First-principles data

At the r2SCAN level, Pb3Si in R3m shows an E_form of 0.34 eV atom⁻¹.
According to PET-MAD-S 1.6 (machine-learned potential), Ta2NbCN2 in Pm has an E_form of -0.99 eV atom⁻¹.
According to PBE+D4, ordered Hg0.75Zn0.25 in I4/mmm has an E_form of 0.10 eV atom⁻¹.
At the PBE level, NbReSSe3 in P3m1 (remark: doubtful: it includes the strain energy of another functional's geometry) shows an E_form of -0.50 eV atom⁻¹.
At the PET-OMat-S (machine-learned potential) level, AgMnAs in P4/nmm shows an E_form of 0.10 eV atom⁻¹.
According to vdW-DF2, KVSe2 in R3m (remark: doubtful: it includes the strain energy of another functional's geometry) has an E_form of -1.01 eV atom⁻¹.
According to SCAN, CaAl2HfO6 in R32 (remark: doubtful: it includes the strain energy of another functional's geometry) has an E_form of -3.44 eV atom⁻¹.
At the PBEsol level, Rh4PbAs in R-3m shows an E_form of -0.03 eV atom⁻¹.
According to rev-vdW-DF2, ReTe2 in R3m (remark: doubtful) has an E_form of 0.21 eV atom⁻¹.
At the PBEsol level, TaNbO5 in Cm shows an E_form of -2.83 eV atom⁻¹.
At the LDA level, PdNiGe2 in P21/m shows an E_form of -0.38 eV atom⁻¹.
According to PET-MAD-S 1.6 (machine-learned potential), ordered In0.5Al0.5N in P3m1 has an E_form of -0.77 eV atom⁻¹.